Compound	Space group	Case	Functional	Remark	Result
Ge$_5$Sn$_3$	Pm	sheared by +4.5% between the [100] and [010] axes	DFT-PBEsol	-	mean distance to the nearest neighbour 2.559 Å; shortest distance from Sn to its first shell of neighbours 2.602 Å; longest distance from Sn to its first shell of neighbours 2.771 Å
GeNi$_2$Pt$_2$Si	Cm	lattice parameters set to Pt$_2$Pd$_2$GeSi values	DFT-PBEsol	-	mean distance to the nearest neighbour 2.429 Å; mean distance from the Ni site to its 10 nearest neighbours 2.698 Å
MoS$_2$Te$_2$W	P3m1	sheared by +6.75% between the [1-100] and [0001] axes	PBE+D3(BJ)	-	mean distance to the nearest neighbour 2.541 Å; shortest distance from S to its first shell of neighbours 2.418 Å; longest distance from S to its first shell of neighbours 2.439 Å
In2Sb2PAs3	Pmm2	on the lattice of In2Al2PAs3	DFT-PBEsol	-	mean distance to the nearest neighbour 2.605 Å; mean distance from the Sb site to its 4 nearest neighbours 2.667 Å
In6PNAs2Sb2	Cm	+2.4% shear strain between [100] and [010]	DFT-r2SCAN	-	mean distance to the nearest neighbour 2.500 Å; shortest distance from N to its first shell of neighbours 2.197 Å; longest distance from N to its first shell of neighbours 2.397 Å
Bi$_2$SbSe$_3$	P-3m1	lattice parameters set to Bi$_2$SbTe$_3$ values	DFT (LDA)	-	mean distance to the nearest neighbour 3.143 Å; mean distance from the Se site to its 6 nearest neighbours 3.157 Å
CdGeN$_2$ (cadmium germanium nitride)	R3m	lattice parameters set to CdSiN$_2$ values	DFT-PBE	-	mean distance to the nearest neighbour 1.890 Å; mean distance from the Ge site to its first shell of neighbours 1.732 Å
BiCuNi$_3$Sn$_2$	Cm	+2% uniaxial deformation along [001], cell otherwise fixed	DFT-PBEsol	-	mean distance to the nearest neighbour 2.540 Å; shortest distance from Bi to its first shell of neighbours 2.577 Å; longest distance from Bi to its first shell of neighbours 2.840 Å
LuTaO$_4$ (lutetium tantalate)	P-4m2	-	DFT-PBE	doubtful	mean distance to the nearest neighbour 2.075 Å; lattice constant c 5.392 Å; mean distance from the Lu site to its 4 nearest neighbours 2.144 Å
HfO$_8$Zr$_3$	Pmm2	+2% uniaxial deformation along [010], cell otherwise fixed	DFT-PBEsol	-	mean distance to the nearest neighbour 2.076 Å; shortest distance from Hf to its first shell of neighbours 2.062 Å; longest distance from Hf to its first shell of neighbours 2.078 Å
InN$_7$Sc$_4$Y$_2$	Cm	-2.25% uniaxial deformation along [100], cell otherwise fixed	DFT (LDA)	-	mean distance to the nearest neighbour 2.205 Å; shortest distance from Sc to its first shell of neighbours 2.160 Å; longest distance from Sc to its first shell of neighbours 2.295 Å
CsF$_6$KSi	F-43m	+1.5% uniaxial deformation along [110], cell otherwise fixed	DFT-PBEsol	-	mean distance to the nearest neighbour 2.008 Å; shortest distance from F to its first shell of neighbours 1.711 Å; longest distance from F to its first shell of neighbours 1.712 Å
HfSe$_4$Zr	C2/m	-3% uniaxial deformation along [100], cell otherwise fixed	PBE+D3(BJ)	-	mean distance to the nearest neighbour 2.662 Å; shortest distance from Se to its first shell of neighbours 2.657 Å; longest distance from Se to its first shell of neighbours 2.678 Å
CuPt-ordered AsGa$_2$Sb	R3m	-3% uniaxial deformation along [1-100], cell otherwise fixed	DFT-PBE	-	mean distance to the nearest neighbour 2.515 Å; shortest distance from Ga to its first shell of neighbours 2.475 Å; longest distance from Ga to its first shell of neighbours 2.675 Å
GaInSe$_2$	-	2D form, ε$_{yy}$ = +1.6%, other strain components zero, y in-plane and ⊥ shortest lattice vector	DFT-PBE	-	mean distance to the nearest neighbour 2.597 Å; height between the outermost atoms 5.095 Å; shortest distance from In to its first shell of neighbours 2.646 Å; longest distance from In to its first shell of neighbours 2.653 Å
TiSn2S5Se	P3m1	on the lattice of HfSn2S5Se	r²SCAN+D3(BJ)	-	mean distance to the nearest neighbour 2.557 Å; mean distance from the Ti site to its 6 nearest neighbours 2.486 Å
GaIn$_2$PSb$_2$	I-4m2	+2% uniaxial deformation along [001], cell otherwise fixed	DFT-r2SCAN	-	mean distance to the nearest neighbour 2.649 Å; shortest distance from Sb to its first shell of neighbours 2.675 Å; longest distance from Sb to its first shell of neighbours 2.816 Å
Co$_2$O$_8$TiW	Amm2	lattice parameters set to Co$_2$ZrWO$_8$ values	DFT-PBE	-	mean distance to the nearest neighbour 1.809 Å; mean distance from the Ti site to its 4 nearest neighbours 1.844 Å
Cu3In2AlO6	P-3m1	+1% biaxial strain in the (10-10) plane, other dimensions held	DFT-PBEsol	-	mean distance to the nearest neighbour 1.916 Å; shortest distance from O to its first shell of neighbours 1.849 Å; longest distance from O to its first shell of neighbours 2.040 Å
Pb$_4$S$_3$Se	R-3m	sheared by +3% between the [1-100] and [0001] axes	DFT-PBE	-	mean distance to the nearest neighbour 2.998 Å; shortest distance from S to its first shell of neighbours 2.987 Å; longest distance from S to its first shell of neighbours 3.055 Å
ZnSnCTe	I212121	+2% biaxial strain in the (001) plane, other dimensions held	DFT-PBE	-	mean distance to the nearest neighbour 2.335 Å; shortest distance from Sn to its first shell of neighbours 2.259 Å; longest distance from Sn to its first shell of neighbours 2.259 Å
GeHf$_2$Ni$_2$Si$_3$	Pm	+2% uniaxial deformation along [100], cell otherwise fixed	DFT-PBE	-	mean distance to the nearest neighbour 2.448 Å; shortest distance from Si to its first shell of neighbours 2.311 Å; longest distance from Si to its first shell of neighbours 2.379 Å
K4PtNi	R-3m	+2% uniaxial strain along [1-100], other dimensions held	DFT-PBEsol	-	mean distance to the nearest neighbour 3.243 Å; shortest distance from Ni to its first shell of neighbours 3.311 Å; longest distance from Ni to its first shell of neighbours 3.377 Å
Hf$_4$Se$_{10}$Zr	-	2D form	DFT-PBEsol	-	mean distance to the nearest neighbour 2.655 Å; height between the outermost atoms 3.157 Å; lattice constant a 3.715 Å; lattice constant b 32.15 Å; mean distance from the Zr site to its 6 nearest neighbours 2.675 Å